{"formula": "N3 Ti2 Zr1", "sg": "Immm", "case": "biaxially strained by -0.5% in the (010) plane", "xc": "DFT (PBE)", "calculated band gap [eV]": 0.0}
{"formula": "ZrTe5 (zirconium pentatelluride)", "case": "isolated sheet, both in-plane lattice constants changed by +2.4%", "xc": "TPSS", "calculated band gap [eV]": 0.0}
{"formula": "ZrRuCo5Ge6", "sg": "Cmm2", "case": "-3% biaxial strain in the (010) plane", "xc": "DFT (PBEsol)", "lattice constant a [Å]": 4.831, "lattice constant b [Å]": 9.122, "lattice constant c [Å]": 7.493, "density [g/cm³]": 9.281, "mean distance to the nearest neighbour [Å]": 2.369, "shortest distance from Zr to its first shell of neighbours [Å]": 2.557}
{"formula": "Ga1 O4 Sc1 Zn1", "sg": "R3m", "case": "same cell size and shape as InGaZnO4", "xc": "CHGNet 0.3.0 (machine-learned potential)", "lowest optical phonon at the zone centre (negative if imaginary) [cm⁻¹]": 93.93}